Computed values

optB88-vdW//rev-vdW-DF2 gives H loss from cyclo[CCH2CH2CHCCH2CHCH]* to the surface, giving cyclo[CCH2CHCHCCH2CHCH]* + H*, on Rh(100) (remark: not checked against measurements) a Δ_rE for separately adsorbed species of -0.15 eV.
r2SCAN predicts that a Nb-vacancy complex (V_Au–Nb_Au) in Au (Fm-3m) (in the energetically most favorable arrangement on its migration route) (remark: the same calculation in PBEsol missed its lab check) has an algebraically smallest eigenvalue of P_ij, the elastic dipole tensor (positive if the crystal expands) of -7.2 eV, a median of the three elastic dipole tensor eigenvalues (positive when the crystal tends to expand) of -6.8 eV and a highest principal component of the elastic dipole tensor, P_max (positive for expansion of the host) of -6.8 eV.
HSE06 on r2SCAN geometries gives an O atom (bonded to 1 In, 1 Ga and 1 Zn at 1.81 to 2.00 Å) in non-crystalline In–Ga–Zn oxide with [In]:[Ga]:[Zn] = 1:2:1 (quenched structure 5, no defects) (remark: such values missed their lab check; a learned potential made the glass) a ¹⁷O quadrupolar coupling constant C_Q of 5.57 MHz.
PBE0-D3(BJ)/SMD//B3LYP-D4 with no outer waters predicts that the aqueous conversion of [Fe(C6H6O7)(H2O)3] (octahedral, quintet, ligand bound by 1 alcohol OH and 2 carboxyl O, protonated at carboxyl O and coordinated alcohol O) to [Fe(C6H6O7)(H2O)2] (trigonal bipyramidal, quintet, ligand bound by 1 alcohol OH and 2 carboxyl O, protonated at carboxyl O and coordinated alcohol O) (balanced by liquid water; ligand, in any protonation state: citrate) (remark: not checked against measurements) has a ΔG° at 25 °C of 16.0 kJ/mol.
LC-ωPBE-D3(BJ)/SMD//B3LYP-D4 gives the hydrolytic splitting of the B(OH)2-OSi(OH)3 cluster (borosilicate glass model) at its B-O linkage by H3O⁺ in acidic aqueous solution (microsolvated by 6 extra waters, 1 mol/L etchant, associative route) (remark: this method missed its lab check; probably too high, as the hydronium must stay beside the bond) a ΔG_RC relative to isolated reactants (T = 25 °C) of 14.5 kJ/mol, a ΔG of TS1 for B-O bond formation at 25 °C with respect to the separate reactants of 52.3 kJ/mol, a Gibbs free energy of the first intermediate (adduct) relative to the separated reactants at 25 °C of 38.5 kJ/mol, a G_rel of intermediate 2 (adduct, 25 °C, reference: reactants at infinite separation) of 52.6 kJ/mol and a free energy of the product complex with respect to the isolated reactants at 25 °C of 27.0 kJ/mol.
RPBE//rev-vdW-DF2 predicts that the step Mo(PF3)4* → Mo(PF3)3* + PF3* on the tetragonal polymorph of MoSi2, (110) facet, Mo/Si-terminated (remark: this method puts whole depositions too far uphill; a ligand is bound by another atom than usual) has a Δ_rE for separately adsorbed species of -1.37 eV.
r2SCAN predicts that the H-vacancy pair (H_i–V_N) in zinc-blende BN (charge state +2) (remark: such values missed their lab check, which had only other elements; the H fills the vacancy) has an initial-state B 1s core-level shift ΔE_B with respect to the perfect crystal for the atom at 1.6 Å from the defect centre of 1.58 eV and an initial-state B 1s core-level binding-energy shift relative to the perfect crystal, averaged over 3 atoms 1.9 Å from the defect center of 2.06 eV.
r2SCAN+rVV10 predicts that the etch step (*Ge)GeHF2 → *GeF + GeHF(g) (GeHF leaving) on Ge(111) with a single hydrogen atom chemisorbed on each first-layer germanium atom (cell area 1.25 nm²) (remark: its k-points omit Γ, so the gap may be too wide) has an E_HOMO (slab, before reaction, vs. vacuum) of -5.08 eV, a lowest unoccupied level of the slab relative to the vacuum level before reaction of -3.59 eV, a highest occupied eigenvalue of the reacted slab, referenced to the vacuum level, with no gas-phase products present of -4.99 eV and a lowest unoccupied orbital energy ε_LUMO of the slab relative to E_vac (post-step, any volatile product removed) of -3.51 eV.
r2SCAN+rVV10 gives the band of the umbrella of CH3 bonded to Si (one mode per cell) at the reacting site before the step Cl* + SiMe3* → SiMe3Cl (earlier: SiMe3Cl dissociates at its bond to Cl) on uncovered (0001) face of ruthenium (1.0 nm² surface cell) (remark: not checked against measurements) a per-cell infrared absorption intensity for light polarized normal to the surface of 1.5 km/mol.
PBEsol on HSE06 geometries gives the vacancy-Nb pair (V_O–Nb_Zr) in monoclinic ZrO2 (charge -1, spin 1, on the O site with 4 Zr at a mean 2.21 Å, about C1 symmetry, nucleus: O with 3 Zr at 2.05 to 2.15 Å, 3.58 Å from the atom with the most spin) a ¹⁷O isotropic hyperfine coupling constant of -2.56 MHz, an anisotropic ¹⁷O hyperfine coupling constant b (A∥ = a + 2b) of -1.55 MHz, a nuclear quadrupole coupling constant of ¹⁷O of -0.58 MHz and a ∫(ρ↑ − ρ↓) dV over the atom's Voronoi cell of 0.034 electrons.
HSE06 + one-dimensional multiphonon theory gives a vacancy of Hf next to interstitial H in monoclinic HfO2 (P21/c) (net spin 0 μB at charge +1 and 1 μB at charge 0, in a metastable form at charge +1) (remark: may be a broken-symmetry spin state; the host also self-traps holes; from an extrapolated curve; such values missed their lab check badly, and real capture can be far faster) a hole-capture cross section of the 0 charge state at room temperature, direct multiphonon process of 4.7e-16 cm², a hole-capture cross section of the 0 charge state at 150 K, direct multiphonon process of 4.3e-17 cm², a hole-capture cross section of the 0 charge state at 450 K, direct multiphonon process of 1.4e-15 cm², a hole capture coefficient C_p at room temperature by direct multiphonon capture, initial charge state 0 of 3.1e-09 cm³/s and a thermal activation energy of σ_p near 300 K, hole capture by the defect in charge state 0 of 0.08 eV.
RPBE on r2SCAN geometries predicts that Cd on the Ti site (Cd_Ti) in TiSi (Pnma) (chemical-potential range limited by precipitation of the pure elements or by vacancies forming spontaneously, without other compounds as competing phases) (remark: not checked against measurements) has a heat of solution of bulk cadmium at the Ti-rich limit of 3.73 eV and a heat of solution of bulk cadmium at the Si-rich limit of 2.25 eV.
harmonic transition-state theory on rev-vdW-DF2 gives the reaction CF2C(O)CC(CF3)O* → CF2C(O)CC(CF2)O* + F* on Al/Cu-terminated η2-CuAl(001) (axes b < c < a) (remark: this method missed its lab check on barriers) a log10(k_1/s⁻¹), forward step, T = 200 °C of 8.5, a log10(k_1/s⁻¹), forward step, T = 300 °C of 9.3, a log10(k_1/s⁻¹), forward step, T = 400 °C of 9.8 and a log₁₀(k_−1/s⁻¹), reverse step, per site with θ = 1 for each reacting adsorbate, T = 300 °C of -2.7.
DD-PBE0 on HSE06 geometries gives a pair made of vanadium on the Si site and F on the C site in 4H-SiC (4H polytype, charge 0, spin 1, on the hexagonal site of Si and the quasi-cubic site of C, about Cs symmetry, nucleus: Si with 4 C at 1.85 to 1.91 Å, 3.07 Å from the atom with the most spin, mean of 2 alike) a ∫(ρ↑ − ρ↓) dV over the atom's Voronoi cell of 0.010 electrons.
transition-state theory with Eckart tunneling on r2SCAN-D4//ωB97X-D3(BJ) gives the protonolysis reaction SiHI2CH3(g) + HI(g) → SiHI3(g) + CH4(g) (remark: the same calculation in ωB97M-V missed its lab check on rates) a base-10 logarithm of the limiting high-pressure rate constant k_∞ in cm³ molecule⁻¹ s⁻¹ at 100 °C of -38.1, a base-10 logarithm of the limiting high-pressure rate constant k_∞ in cm³ molecule⁻¹ s⁻¹ at 200 °C of -32.9, a base-10 logarithm of the limiting high-pressure rate constant k_∞ in cm³ molecule⁻¹ s⁻¹ at 300 °C of -29.6 and a base-10 logarithm of the limiting high-pressure rate constant k_∞ in cm³ molecule⁻¹ s⁻¹ at 400 °C of -27.2.
r2SCAN with HSE06 band edges gives Ba on the Cd site (Ba_Cd) in zinc-blende CdS (remark: a charge may not be stable) a most positive stable charge state of 1 e and a q_min (lowest stable charge state) of 0.00 e.
HSE06 on r2SCAN geometries predicts that an O atom (bonded to 1 In and 3 Ga; to 1 In and 2 Ga without the defect; 3.99 Å from the defect) at an O vacancy (charge +2; the missing O was bonded to 1 In and 2 Ga; nearest metals Ga at 2.1 Å, Ga at 2.2 Å, In at 2.9 Å, In at 3.3 Å and Ga at 3.4 Å) in amorphous In-Ga-O with In:Ga = 1:2 (remark: such values missed their lab check; a learned potential made the glass; the sign means little, as η is near 1) has a ¹⁷O quadrupolar coupling constant C_Q of -4.04 MHz.
BEEF-vdW on rev-vdW-DF2 geometries gives an ordered monolayer of the phosphonic acid C12H27O3P (R-PO(OH)2 → RPO3H* + ½ H2, R = dodecyl) on clean Re(0001) single-crystal surface (4.36 molecules per square nanometre, with 2 in the computational cell) (remark: not checked against measurements) a grafting energy per molecule from the vapour onto the ungrafted surface (favourable when negative) of -2.45 eV and a substrate work function before coating of 5.24 eV.
PBEsol gives the band of the rock of CH3 bonded to Si (mixed with the antisymmetric Si-C stretch of CH3 bonded to Si; the 2nd highest in wavenumber of 3 such; 2 modes per cell) at the reacting site after the step O-H* + SiMe3(NMe2) → O-SiMe3* + HNMe2 on β-Si3N4(0001) with surface densities of 6.0 nm⁻² for OH and 6.0 nm⁻² for NH (1.5 nm² surface cell) (remark: not checked against measurements; the product may have lower forms) a per-cell infrared absorption intensity for light polarized normal to the surface of 0.2 km/mol.
r2SCAN predicts that the H-F pair (H_i–F_O) in α-Al2O3 (net spin moment: 0 μB for charge +2, 1 μB for charge +1, metastable defect configuration for charge +2) (remark: one charge is never the lowest (negative U); the pair isn't bound at some charges; such energies were too low in their lab check) has a vertical photoionization energy for electron emission from charge state +1 of 6.62 eV and an E_em for hole capture at q = +1 (vertical, if radiative) of 0.53 eV.
HSE06 predicts that a bismuth-on-aluminum substitution in ordered Ga0.125Al0.875N (Cm) (atomically ordered alloy, substitution at the 4b Wyckoff site, 4 neighbouring N atoms, average site–N distance 1.89 Å) (remark: spin-orbit coupling matters here, and is left out; the host's gap may be too narrow) has an ε(2+/+) − E_v of 1.88 eV, an E_c − ε(2+/+) of 3.35 eV, an ε(+/0) − E_v of 2.57 eV and an E_c − ε(+/0) of 2.66 eV.
rev-vdW-DF2 gives the surface reaction N2O_ads → N2_ads + O_ads on Mo(110) with 10.7 × 10¹⁴ cm⁻² of preadsorbed O (supercell area of 1.12 nm²) (remark: the layer has a lower arrangement that the search missed; the layer rearranges into a higher form than its reference, and a lower one may exist) a N-O bond length in the transition state (breaking bond) of 1.67 Å, a magnitude of the TS imaginary frequency with the slab atoms held fixed of 396 cm^-1, a Q_ads^TS (Bader, net) of -1.51 e and an E_ZPE(TS) − E_ZPE(IS) of -0.04 eV.
r2SCAN predicts that the H-F pair (H_i–F_O) in wurtzite BeO (P6_3mc) (charge 0, Cs symmetry, atom: the defect's H, with 2 Be as neighbours) has a Be-H-Be angle of 165 °.
HSE06 on r2SCAN geometries predicts that I_S-doped cubic ZnS (F-43m) at 6.25% S-site occupancy (1.6×10^21 cm^-3) (periodic dopants in charge state q = 0, undoped lattice parameters from r2SCAN, w/o SOC) (remark: not checked against measurements) has a dopant-induced shift of the lowest CBM sublevel of -0.288 eV, a spectral weight of the lowest sublevel of the split CBM of 67 %, a ΔE of the second-lowest split CBM level (doped minus undoped) of 0.540 eV and a spectral weight of the second-lowest CBM-derived level of 32 %.